GaN(0001), with NH2 on three in four of the top Ga atoms and NH3 on the rest, C atom (in C5HF6O2, which has no bond to the surface; bonded to H and 2 C) of reacted hexafluoroacetylacetone (enol) (split into C5HF6O2 (with no bond to the surface) and H (on N)), coverage 0.95 per nm²
functional: r2SCAN on r2SCAN+rVV10 geometries
remark: the slab has an unscreened polarization field; other products may be lower
C Bader charge (ground state): 0.06 e
atoms-in-molecules (AIM) charge on C with the core vacancy present and its charge counted: -1.22 e
Bader electron gain ΔN of the adsorbate in response to core ionization (overestimates the transferred charge): 0.09

amorphous In-Zn oxide (In:Zn = 1:5), O atom (bonded to 4 Zn; 3.09 Å from the defect) at an O vacancy holding one H (charge +1; as H on metal; the missing O was bonded to 1 In and 3 Zn; nearest metals Zn at 2.0 Å, Zn at 2.2 Å, In at 2.6 Å, Zn at 2.7 Å and Zn at 3.2 Å)
functional: HSE06 on r2SCAN geometries
remark: such values missed their lab check; a learned potential made the glass; the sign means little, as η is near 1
¹⁷O C_Q: 2.53 MHz

GeO2 in the amorphous state, reaction Ge-O + CH3OH → Ge-OCH3 + H-O of one molecule with one Ge-O bond, at one 1.77 Å bond picked for a low transition state, with the attacked Ge bonded to 4 O, and the leaving O to 2 Ge at an angle of 124° to the bond
functional: r2SCAN+rVV10
remark: this method missed its lab check on reaction energies; a learned potential made the glass
ΔrE relative to the infinitely separated molecule and glass, negative if exoergic: -0.66 eV

B4 zinc oxide, aluminum on the zinc site, charge +1, C3v symmetry, local vibrational mode: the 3rd highest of 5, mostly of atoms other than the defect's Al
functional: HSE06 at r2SCAN's lattice
remark: its lab check passed, but had no case like this
harmonic vibrational wavenumber: 665 cm⁻¹

cubic C (carbon) (Fd-3m, #227), substitutional aluminum complexed with substitutional tin, charge +1, atom: Sn with 6 C at 1.95 to 2.37 Å and 1 Al at 2.30 Å, part of the defect
functional: r2SCAN ΔSCF
remark: such values missed their lab check, which had only other elements; one k-point can split like atoms by about 0.3 eV
Sn 3d core-level shift with respect to Sn_C in the 0 charge state: 1.10 eV
initial-state Sn 3d binding-energy shift with respect to the Sn_C defect with charge 0: 1.05 eV
final-state relaxation contribution to the Sn 3d BE shift (reference: Sn on the C sublattice at charge 0): 0.05 eV

TiN (Fm-3m), B step (close-packed, with a triangular microfacet) on the Ti-ended (111) surface, unreconstructed, one layer high, from the vicinal (553) surface with terraces 11.2 Å wide, second lowest-energy edge termination in PBEsol at midway chemical potentials, whose least coordinated atom is Ti with 2 neighbours, with 0.33 fewer N atoms per period than the crystal and its terraces would have
functional: r2SCAN+rVV10 on rescaled PBEsol geometries
remark: run without spin, though a magnetic state lies lower; such dipoles came out smaller than the few measured ones
dipole moment per step-edge period μ_step (positive for a work function decrease): 0.558 D

gas-phase dissociative ionization e⁻ + Hf(NH2)2(NMe2)2 → Hf(NH2)2(NMe2) + NMe2⁺ (rearranged) + 2 e⁻
functional: r2SCAN-D4//ωB97X-D3(BJ)
remark: not checked against measurements
reaction threshold energy from thermochemistry at 0 K: 9.78 eV

fluorinated monoclinic HfO2(-111), with 18.3 F per nm², surface F atom (bonded to 2 Hf; 0.3 Å below the adsorbate-free surface's top heavy atom; one of 2 alike) beside intact adsorbed Si(OEt)4, coverage 0.76 per nm²
functional: r2SCAN ΔSCF on r2SCAN+rVV10 geometries
remark: its lab check passed, but had no case like this; the surface is metastable, as it has a lower form; a bond of the surface opens
binding energy Eb of the fluorine 1s level with respect to the vacuum level of the surface without adsorbates (calibrated to one measured line): 692.61 eV

gas-phase ion-pair formation e⁻ + Ni(CO)(PH3) → Ni(PH3)⁻ (as loosely held pieces) + CO⁺ + e⁻
functional: B2GP-PLYP-D3(BJ)//ωB97X-D3(BJ)
remark: not checked against measurements; the double hybrid and the other functionals disagree
reaction threshold energy from thermochemistry at 0 K: 17.34 eV

the reaction NH3* → NH2* + H* on Ir(111) precovered with 1.2 (Cp) per nm², 1.61 nm² cell
functional: harmonic transition-state theory on rev-vdW-DF2
remark: this method missed its lab check on clean surfaces' barriers
200 °C forward rate constant, log10(k/s⁻¹): 1.5
300 °C forward rate constant, log10(k/s⁻¹): 3.4
400 °C forward rate constant, log10(k/s⁻¹): 4.8
common logarithm of the rate constant of the back reaction in s⁻¹ per site, at 300 °C and unit coverages: 5.4

bare Ru(0001), band of the antisymmetric deformation of CH3 bonded to Si (mixed with the antisymmetric deformation of CH3 bonded to Ru and Si; 2 modes per cell) at the reacting site before the step Cl* + SiMe3* → SiMe3Cl (earlier: SiMe3Cl dissociates at its bond to Cl), 1.0 nm² cell
functional: r2SCAN+rVV10
remark: not checked against measurements
infrared intensity per cell for polarization perpendicular to the surface: 0.4 km/mol

m-HfO2(010) between two W(110) contacts (5.6 extra O/nm²), O atom (bonded to 1 W at 2.10 Å and 2 Hf at 2.13 to 2.17 Å; 2.5 Å from the defect's centre; 2.2 Å into the monoclinic HfO2(010) from the electrode's outer plane) at an O vacancy (3.9 Å into the monoclinic HfO2(010) from the electrode's outer plane) in a stack
functional: LAK ΔSCF on r2SCAN geometries
remark: atoms' shifts narrowly missed their lab check; one small model of the interface; includes a wider rearrangement of the stack; the oxide's binding energies are probably too high
O 1s XPS peak position in binding energy (EF = 0, calibrated to one measured peak): 529.97 eV

α-cristobalite SiO2(101) surface with 4.9 single silanol groups per nm², O atom (in C9H24N3O3Zr; bonded to O and C; accepting 2 H bonds from O) of the adsorbed product of the step O-Zr(NEtMe)3* + O3 → O-Zr(NEtMe)2(NMeCHMe-OOOH)* (earlier: Zr(NEtMe)4 binds at O-H and loses NEtMe as HNEtMe), coverage 0.61 per nm²
functional: r2SCAN ΔSCF on r2SCAN+rVV10 geometries
remark: not checked against measurements; the product may have lower forms; less sure, as electrons probably drifted into a level that the hole pulls down
O 1s binding energy minus that of O bonded to O in gaseous O3: -3.33 eV
final-state contribution to the O 1s core-level shift relative to O bonded to O in gas-phase O3: -2.40 eV

N_O-F complex near the a-HfO2/a-In2O3 interface, 2.3 Å into the amorphous In2O3 from interface 1
functional: HSE06
remark: one site in one model; includes a wider rearrangement of the stack; an unsure charge correction; its depth differs with its charge; not checked against measurements
binding energy versus interstitial F 5.8 Å into amorphous In2O3, positive if bound, p-type limit with EF at the a-In2O3 VBM: 1.85 eV
energy to release F to an interstitial site 5.8 Å into amorphous In2O3, Fermi level at mid-gap of amorphous In2O3: 1.85 eV

Zn segregant at the N-terminated Rh(111)/WC-type TaN(0001) coincidence interface, substituting on the most open Rh site, one solute atom per 1.00 nm², matched at 16:13 surface cells, rotated by 13.9°, TaN strained by 1.5% and 1.5%
functional: r²SCAN
remark: not checked against measurements; an idealized interface, with no sites tried inside the TaN
impurity segregation energy with respect to the substitutional position in bulk Rh (negative = attractive): -0.10 eV

tetragonal Al-Hf compound Al3Hf (I4/mmm, #139), free-standing [110] nanowire (d = 0.79 nm), D022 structure, 16 atoms per repeat, as Al12Hf4
functional: r²SCAN
remark: this method missed its lab check on elements' work functions; magnetic here, unlike the bulk, perhaps spuriously
work function: 3.90 eV

gaseous GeH2(CO), name: carbonyldihydridogermanium
functional: binary-encounter-Bethe (BEB) theory on G0W0 levels//ωB97X-D3(BJ)
remark: not checked against measurements
total electron-impact ionization cross section Q_ion(70 eV): 7.63 Å²
total electron-impact ionization cross section Q_ion(100 eV): 7.24 Å²
total electron-impact ionization cross section Q_ion(200 eV): 5.59 Å²
total electron-impact ionization cross section Q_ion(500 eV): 3.23 Å²
total electron-impact ionization cross section Q_ion(1000 eV): 1.95 Å²

Ga2O3 in the amorphous state, O atom (bonded to 3 Ga; 3.81 Å from the defect) at interstitial H (charge -1; as a hydroxyl; nearest metals Ga at 2.4 Å, Ga at 2.5 Å, Ga at 2.7 Å, Ga at 2.7 Å and Ga at 2.8 Å)
functional: r²SCAN
remark: not checked against measurements; a learned potential made the glass; metals trap two of the electrons; without the cell's charged background, about 0.2 eV higher per unit of positive charge; with the core hole its sign may differ
O 1s binding energy shift without final-state effects, relative to the O average in the defect-free film: -0.23 eV
ΔEB(O 1s, initial state) with respect to the same site in the defect-free cell: 0.07 eV

amorphous In-Ga-Zn oxide (In:Ga:Zn = 3:2:1), Zn atom (bonded to 4 O; 3.04 Å from the defect) at interstitial H (charge -1; as a hydroxyl; nearest metals Ga at 2.5 Å, In at 2.6 Å, Zn at 2.6 Å, Zn at 3.0 Å and In at 3.1 Å)
functional: r²SCAN
remark: not checked against measurements; a learned potential made the glass; it may ionize in a larger cell; metals trap two of the electrons, and in HSE06 such forms are almost never as stable as charge +1; includes a lasting rearrangement of the glass; without the cell's charged background, about 0.2 eV higher per unit of positive charge; with the core hole its sign may differ
Zn 1s binding energy shift without final-state effects, relative to the Zn average in the defect-free film: 0.21 eV
ΔEB(Zn 1s, initial state) with respect to the same site in the defect-free cell: 0.01 eV

fluorine-passivated Si(100)-2×1 surface with a single F on every dimer atom, Zr atom (bonded to 3 N and 5 C, and to F of the surface) of intact adsorbed ZrCp(NMe2)3, coverage 0.85 per nm²
functional: HSE06 ΔSCF on r2SCAN+rVV10 geometries
remark: not checked against measurements; at best metastable, as a reacted form is lower; less sure for a transition metal in a compound
shift in Zr 3d5/2 binding energy from Zr bonded to 3 N and 5 C in gas-phase ZrCp(NMe2)3: 1.35 eV

hydroxylated rutile SnO2(110), with 4.7 terminal OH and 4.7 bridging OH per nm², reaction O-H* + O-GaEt2* → (O)2GaEt* + C2H6 (later ligand exchange; following O-H* + GaEt3 → O-GaEt2* + C2H6; the grafted Ga is bonded to one O and one OH of the surface), 1.29 nm² cell
functional: transition-state theory on r2SCAN+rVV10
remark: this method missed its lab check on barriers; a lower path may exist; other bonds change too; sensitive to the slab's thickness
common logarithm of the reaction rate constant over the barrier (s⁻¹) at T = 100 °C: -2.9
common logarithm of the reaction rate constant over the barrier (s⁻¹) at T = 200 °C: 0.3
common logarithm of the reaction rate constant over the barrier (s⁻¹) at T = 300 °C: 2.3
common logarithm of the reaction rate constant over the barrier (s⁻¹) at T = 400 °C: 3.8

vapor-phase ligand metathesis of AlH2(CH3) with BH3 giving AlH3 and BH2CH3
functional: ωB97M-V//ωB97X-D3(BJ)
remark: not checked against measurements
ΔHr(T = 298 K): -11.7 kJ mol⁻¹
Gibbs free energy of reaction at 100 °C and 1 bar: -10.6 kJ mol⁻¹
Gibbs free energy of reaction at 200 °C and 1 bar: -10.5 kJ mol⁻¹
Gibbs free energy of reaction at 300 °C and 1 bar: -10.5 kJ mol⁻¹
Gibbs free energy of reaction at 400 °C and 1 bar: -10.5 kJ mol⁻¹

amorphous In-Ga-Zn-O (In:Ga:Zn = 1:2:1), Ga atom (bonded to 4 O; 3.66 Å from the defect) at an O vacancy holding one H (charge +1; as H on metal; the missing O was bonded to 1 In and 2 Ga; nearest metals Ga at 1.6 Å, Ga at 2.8 Å, In at 2.8 Å, In at 2.9 Å and Zn at 3.2 Å)
functional: r²SCAN
remark: not checked against measurements; a learned potential made the glass; without the cell's charged background, about 0.2 eV higher per unit of positive charge; with the core hole its sign may differ
Ga 1s binding energy shift without final-state effects, relative to the Ga average in the defect-free film: -0.20 eV
ΔEB(Ga 1s, initial state) with respect to the same site in the defect-free cell: 0.01 eV

wurtzite AlN (P63mc), Ir on Al's site, charge +1, spin 1/2, about C1 symmetry, nucleus: Al with 4 N at 1.88 to 1.92 Å, 3.23 Å from the atom with the most spin
functional: r2SCAN on HSE06 geometries
remark: the isotropic part lacks core polarization
²⁷Al isotropic hyperfine coupling constant: 11.7 MHz
²⁷Al dipolar hyperfine coupling b (A∥ = a_iso + 2b): 0.96 MHz